DFT results

formula; symmetry; case; theory; remark; result
β-Ga2O3; C2/m; Ge on Ga's site, tetrahedral Ga site, charge +1, no free-carrier scattering, 1e20 defects/cm³; HSE06 (partly with r2SCAN force constants) + T-matrix and Boltzmann transport; "the same calculation in r2SCAN missed its lab check on dopants that give free carriers; the longest shear waves are probably too slow"; mean phonon-defect scattering rate at 1 THz (mass perturbation only) 0.00014 ns⁻¹
InAs (indium arsenide); -; Y dopant on an In site (Y_In), charge state 0, 1×10²⁰ defects per cm³; PBEsol (partly with r2SCAN force constants) + T-matrix and Boltzmann transport; "the same calculation in r2SCAN missed its lab check; the host's gap nearly or wholly closes in this functional"; "mean phonon-defect scattering rate at 0.5 THz (mass perturbation only) 0.0040 ns⁻¹; mean phonon-defect scattering rate at 1 THz (mass perturbation only) 0.12 ns⁻¹; mean phonon-defect scattering rate at 1.5 THz (mass perturbation only) 2.9 ns⁻¹; mean phonon-defect scattering rate at 2 THz (mass perturbation only) 3.8 ns⁻¹"